Computed values

At the r2SCAN meta-GGA level, the (3 1 0) orthorhombic InAl2P3 surface [No. 36] shows a specific surface energy of 0.82 J m⁻².